Computed values

1. MgMnS2 (Cm, #8): PBE+U (remark: not the ground state) magnetic moment per atom 1.25 μB per atom